First-principles data

Within r²SCANh, ZrMgO3 [P4mm] is found to have a theoretical E_gap of 3.5 eV.